compound & system & method & remark & A$_{iso}$(²⁵Mg) [MHz] & ²⁵Mg axial hyperfine parameter b (A∥ = a + 2b) [MHz] \\
\hline
MgO & Ag-for-Mg substitution (Ag$_\text{Mg}$), charge +1, spin 1, about Oh symmetry, nucleus: Mg with 6 O at 2.06 to 2.11 Å, 4.25 Å from the atom with the most spin, mean of 6 alike & HSE06 hybrid DFT & the isotropic part lacks core polarization & -0.84 & -0.28 \\